{"formula": "Y16Mg3Rh4Al", "sg": "R3m, rhombohedral", "xc": "DFT (r2SCAN)", "mean Bader charge (Y) [e]": 1.03, "mean Bader charge (Mg) [e]": -0.64, "mean Bader charge (Rh) [e]": -2.77, "mean Bader charge (Al) [e]": -3.04}